Calculated properties

Formula & Case & Functional & Remark & Result \\
\hline
bilayer of HfSSe (Se-Hf-S from the bottom) on HfSSe (S-Hf-Se from the bottom) in AbC CbA stacking & sites lettered from the bottom, anions in capitals & optB86b-vdW & not checked against measurements; sensitive to the choice of valence shells & energy relative to AbC AcB stacking 68.86 meV per unit cell; interlayer spacing between the facing atomic planes 3.648 Å \\
La,Cl-codoped monoclinic ZrO2 (P21/c) with La on 3.12% of cation sites and Cl on 1.56% of anion sites & stress-free, one quasi-random Zr31LaO63Cl cell & DFT-LDA & not checked against measurements & energy relative to the polar Pca21 phase -36.3 meV per formula unit \\
dissociation step Si2H6(ad) → 2 SiH3(ad) on Ru(0001) initially covered with 2.5 × 10¹⁴ acac per cm² & 1.59 nm² cell, acac: acetylacetonate & rev-vdW-DF2 & not checked against measurements; an adsorbate has partly split; an adsorbed state may be short-lived; it may split as it lands & reaction energy (each species adsorbed separately) -0.25 eV \\
Al3O3N in non-crystalline form & reaction Al-O + HBr → Al-Br + H-O of one molecule with one Al-O bond, at one 1.93 Å bond picked for a low product, with the attacked Al bonded to 5 O, and the leaving O to 3 Al at angles of 113° and 124° to the bond & r2SCAN+rVV10 & this method missed its lab check on reaction energies; a learned potential made the glass; other bonds change too; the search is unsure in glasses with a metal; the molecule falls apart with no barrier & free energy of reaction (each gas at 1 bar, 25 °C) 1.44 eV; free energy of reaction (each gas at 1 bar, 400 °C) 2.07 eV; free energy of reaction (each gas at 1 bar, 900 °C) 2.88 eV \\
corundum (Al2O3) & vacancy on the aluminum sublattice complexed with a substitutional hafnium impurity at the aluminum site, charge -3, spin 1/2, about C1 symmetry, nucleus: Al with 6 O at 1.83 to 1.99 Å, 2.92 Å from the atom with the most spin & r2SCAN on HSE06 geometries & - & quadrupole coupling eQVzz/h of ²⁷Al 2.36 MHz; net spin on the atom (in its Voronoi cell) 0.008 electrons \\
gaseous ZrCp(OH) & name: (cyclopentadienyl)(hydroxo)zirconium & binary-encounter-Bethe (BEB) theory on G0W0 levels//ωB97X-D3(BJ) & not checked against measurements & total electron-impact ionization cross section at 8 eV 1.02 Å²; total electron-impact ionization cross section at 10 eV 2.20 Å²; total electron-impact ionization cross section at 12 eV 3.63 Å²; total electron-impact ionization cross section at 15 eV 6.15 Å²; total electron-impact ionization cross section at 20 eV 10.3 Å²; total electron-impact ionization cross section at 30 eV 15.8 Å² \\
am-Ga2O3 & O atom (bonded to 3 Ga; 3.50 Å from the defect) at an O vacancy (charge +2; the missing O was bonded to 3 Ga; nearest metals Ga at 1.8 Å, Ga at 2.5 Å, Ga at 2.5 Å, Ga at 2.5 Å and Ga at 3.1 Å) & LAK on r2SCAN geometries & such values missed their lab check; a learned potential made the glass; includes a lasting rearrangement of the glass & quadrupole coupling C_Q of ¹⁷O 3.72 MHz \\
the gas-phase silylation CoCl2 + SiHCl3 → Co(SiCl3)Cl + HCl & - & ωB97X-D3(BJ) & - & H-Cl distance (new bond in the second product) 1.28 Å; H-Cl Mayer bond order (new bond in the second product) 0.99 \\